low-density amorphous InGaZnO$_{4}$ (4.75 g/cm³), O atom (bonded to 2 In and 1 Ga at 1.81 to 2.10 Å), defect-free, quenched sample 6 by r²SCAN with semicore states (remark: such values missed their lab check; a learned potential made the glass) => ¹⁷O QCC (C_Q) 4.39 MHz
amorphous 10:1:1 indium-gallium-zinc oxide, O atom (bonded to 2 In and 2 Zn; 3.89 Å from the defect) at interstitial H (charge -1; as H on metal; nearest metals In at 2.0 Å, In at 2.0 Å, In at 2.5 Å, In at 3.0 Å and Zn at 3.1 Å) by r2SCAN (remark: such values missed their lab check; a learned potential made the glass; usually not the lowest form at this charge) => ¹⁷O QCC (C_Q) -1.70 MHz, asymmetry parameter of the nuclear quadrupole interaction 0.85
amorphous In-Ga-O with In:Ga = 3:1, O atom (bonded to 2 In and 1 Ga; 3.09 Å from the defect) at interstitial H (charge -1; as H on metal; nearest metals Ga at 1.5 Å, Ga at 3.0 Å, In at 3.0 Å, Ga at 3.1 Å and Ga at 3.2 Å) by LAK on r²SCAN geometries (remark: such values missed their lab check; a learned potential made the glass; usually not the lowest form at this charge) => ¹⁷O QCC (C_Q) 4.64 MHz
amorphous 5:1:6 indium-gallium-zinc oxide, O atom (bonded to 1 In, 1 Ga and 2 Zn; 2.64 Å from the defect) at an O vacancy holding two H (charge +2; as one H on metal and a hydroxyl; the missing O was bonded to 1 In, 1 Ga and 1 Zn; nearest metals Zn at 1.7 Å, Ga at 2.0 Å, In at 2.8 Å, Zn at 3.3 Å and Zn at 3.3 Å) by LAK on r²SCAN geometries (remark: such values missed their lab check; a learned potential made the glass) => ¹⁷O QCC (C_Q) 3.24 MHz
amorphous 1:2:1 indium-gallium-zinc oxide, O atom (bonded to 2 Ga and 1 Zn at 1.86 to 1.96 Å), defect-free, quenched sample 3 by LAK on r²SCAN geometries (remark: such values missed their lab check; a learned potential made the glass) => ¹⁷O QCC (C_Q) 4.74 MHz
amorphous Ga-Zn-O with Ga:Zn = 1:5, O atom (bonded to 1 Ga and 3 Zn; 3.40 Å from the defect) at interstitial H (charge +1; as a hydroxyl; nearest metals Zn at 2.4 Å, Zn at 2.4 Å, Zn at 2.6 Å, Zn at 2.8 Å and Zn at 2.8 Å) by LAK on r²SCAN geometries (remark: such values missed their lab check; a learned potential made the glass; includes a lasting rearrangement of the glass) => ¹⁷O QCC (C_Q) 1.85 MHz
amorphous 5:1:3 indium-gallium-zinc oxide, O atom (bonded to 1 In and 3 Zn at 1.98 to 2.16 Å), defect-free, quenched sample 1 by r²SCAN with semicore states (remark: such values missed their lab check; a learned potential made the glass; the sign means little, as η is near 1) => ¹⁷O QCC (C_Q) 1.78 MHz
amorphous In-Ga-Zn oxide (In:Ga:Zn = 3:1:2), O atom (bonded to 2 In and 1 Zn at 1.90 to 2.05 Å), defect-free, quenched sample 5 by r2SCAN (remark: such values missed their lab check; a learned potential made the glass) => ¹⁷O QCC (C_Q) 5.64 MHz, asymmetry parameter of the nuclear quadrupole interaction 0.17
amorphous 1:1:4 indium-gallium-zinc oxide, O atom (bonded to 1 In and 3 Zn; 3.32 Å from the defect) at interstitial H (charge -1; as a hydroxyl; nearest metals Zn at 2.2 Å, Zn at 2.7 Å, In at 2.7 Å, Zn at 2.7 Å and Zn at 2.8 Å) by LAK on r²SCAN geometries (remark: such values missed their lab check; a learned potential made the glass; it may ionize in a larger cell; metals trap two of the electrons, and in HSE06 such forms are almost never as stable as charge +1) => ¹⁷O QCC (C_Q) 2.86 MHz
amorphous 2:2:1 indium-gallium-zinc oxide, O atom (bonded to 1 In, 1 Ga and 1 Zn; 3.48 Å from the defect) at interstitial H (charge -1; as a hydroxyl; nearest metals Zn at 2.5 Å, Ga at 2.5 Å, In at 2.8 Å, Zn at 2.8 Å and In at 3.0 Å) by HSE06 on r²SCAN geometries (remark: such values missed their lab check; a learned potential made the glass; metals trap two of the electrons, and in HSE06 such forms are almost never as stable as charge +1) => ¹⁷O QCC (C_Q) 5.52 MHz
amorphous 2:1:3 indium-gallium-zinc oxide, O atom (bonded to 2 In and 2 Ga; 2.54 Å from the defect) at interstitial H (charge -1; as a hydroxyl; nearest metals Zn at 2.4 Å, Ga at 2.5 Å, In at 2.7 Å, In at 2.7 Å and In at 2.7 Å) by r2SCAN (remark: such values missed their lab check; a learned potential made the glass; metals trap two of the electrons, and in HSE06 such forms are almost never as stable as charge +1; includes a lasting rearrangement of the glass) => ¹⁷O QCC (C_Q) 1.83 MHz, asymmetry parameter of the nuclear quadrupole interaction 0.63
amorphous In-Ga-O with In:Ga = 1:1, O atom (bonded to 2 In and 1 Ga at 1.82 to 2.16 Å), defect-free, quenched sample 4 by r²SCAN with semicore states (remark: such values missed their lab check; a learned potential made the glass) => ¹⁷O QCC (C_Q) 5.51 MHz
amorphous 4:2:3 indium-gallium-zinc oxide, O atom (bonded to 2 In and 1 Ga at 1.84 to 2.17 Å), defect-free, quenched sample 6 by HSE06 on r²SCAN geometries (remark: such values missed their lab check; a learned potential made the glass) => ¹⁷O QCC (C_Q) -3.80 MHz
amorphous In-Ga-Zn oxide (In:Ga:Zn = 1:4:1), O atom (bonded to 2 In, 1 Ga and 1 Zn; 3.58 Å from the defect) at an O vacancy holding one H (charge -1; as H on metal; the missing O was bonded to 1 In and 2 Ga; nearest metals Ga at 1.4 Å, In at 1.9 Å, Ga at 2.1 Å, In at 3.4 Å and Ga at 3.5 Å) by LAK on r²SCAN geometries (remark: such values missed their lab check; a learned potential made the glass; metals trap two of the electrons, and in HSE06 such forms are almost never as stable as charge +1) => ¹⁷O QCC (C_Q) -3.49 MHz
amorphous Ga-Zn oxide (Ga:Zn = 2:1), O atom (bonded to 2 Ga and 1 Zn at 1.87 to 1.93 Å), defect-free, quenched sample 1 by r2SCAN (remark: such values missed their lab check; a learned potential made the glass) => ¹⁷O QCC (C_Q) 5.17 MHz, asymmetry parameter of the nuclear quadrupole interaction 0.40
amorphous 2:1:1 indium-gallium-zinc oxide, O atom (bonded to 1 In, 1 Ga and 1 Zn; 2.60 Å from the defect) at interstitial H (charge +1; as a hydroxyl; nearest metals Ga at 2.4 Å, In at 2.7 Å, In at 2.8 Å, Ga at 2.9 Å and Zn at 3.0 Å) by LAK on r²SCAN geometries (remark: such values missed their lab check; a learned potential made the glass) => ¹⁷O QCC (C_Q) 5.28 MHz